DFT results

1. OH-covered a-SiO2 with 4.1 OH sites per nm², reaction O-H* + Si3H8 → O-SiH2(SiH3)* + SiH4 (first ligand exchange), 1.45 nm² supercell: r2SCAN+rVV10 (remark: this method missed its lab check on barriers; one patch of a glass that a learned potential made) ΔE‡ relative to the adsorbed reactants 1.86 eV, ETS relative to the separated reactants 1.19 eV, reverse activation energy relative to the adsorbed products 2.45 eV, effective activation barrier E_eff (maximum height of any state above any preceding state, desorption included) 1.86 eV